HSE06 predicts that vanadium (V, which isn't a vacancy) on Si's site next to a vacancy of C in 4H-SiC (P63mc) (4H polytype, charge -2, spin 1/2, on the hexagonal site of C and the quasi-cubic site of Si, about Cs symmetry, nucleus: Si with 4 C at 1.84 to 1.92 Å, 3.26 Å from the atom with the most spin, mean of 2 alike) (remark: the isotropic part lacks core polarization) has a principal ²⁹Si hyperfine value (smallest in size) of -18.6 MHz, a principal ²⁹Si hyperfine value (middle in size) of -19.0 MHz and a principal ²⁹Si hyperfine value (largest in size) of -21.3 MHz.